First-principles data

According to r2SCAN+rVV10, the antiparallel CdCl2 (top)/HfSe2 (bottom) bilayer during a lateral shift from AbC AcB to AbC BaC stacking (stacking order: bottom → top, anions: uppercase, in-plane lattices: strained to match) (remark: not checked against measurements) has a ΔE_slide out of the AbC AcB stacking configuration of 16.85 meV per unit cell, a sliding barrier per area out of AbC AcB stacking of 1.369 meV/Å^2, a ΔE_slide out of the AbC BaC stacking configuration of 8.99 meV per unit cell and a peak sliding shear stress from the AbC AcB stacking configuration of 296 MPa.